DFT results

an O vacancy with added 2 H near the interface of amorphous Al2O3 on bixbyite In2O3(001) (0.1 Å into the amorphous Al2O3 from interface 1) was studied in TASK (remark: one site in one model; a metastable level in HSE06; the passivant doesn't stay bonded at the defect; includes a wider rearrangement of the stack; its depth differs with its charge; the same calculation in HSE06 missed its lab check), where its ε(+3/+2) above EV of bixbyite In2O3 equals 1.97 eV.